First-principles data

rhombohedral NbTe2 (R3m, No. 160) / optB88-vdW / lowest ω_opt(Γ) (< 0 if imaginary) 93.25 1/cm
tetragonal ordered ZnS0.2Te0.8 (I-4m2, No. 119) / MS1 / ΔEf -0.48 eV per atom
rhombohedral ZnHfO3 (R3c, No. 161) / HSE06+BSE / n(589 nm) with excitonic effects 2.116
monoclinic Na2ScMnSe4 (P2/m, No. 10) / M06-SX / net magnetization 0.50 μB per atom
trigonal Zr3NbGa2N2 (P3m1, No. 156) / r2SCAN / ΔEf -1.14 eV per atom
orthorhombic Al2S2Se (Immm, No. 71) / PET-MAD-S 1.6 (machine-learned potential) / Hill shear modulus 51.82 GPa / aggregate Young's modulus Y (VRH) 126.0 GPa / isotropic Poisson ratio (VRH) 0.215 / polycrystalline P-wave velocity 6.488 km/s / transverse elastic wave velocity in the polycrystal 3.908 km/s / ΘD (elastic) 479.8 K
MgLu2N (P63/mmc) / PBEsol / room-temperature resistivity 35.1 μΩ·cm
rhombohedral GeBi2Te4 (R-3m, No. 166), -1.5% uniaxial deformation along [0001] / LDA / calculated smallest valence-to-conduction band gap at the same k-point 0.292 eV [experiment: unstrained GeBi2Te4 (trigonal, R-3m): band gap 0.19 eV]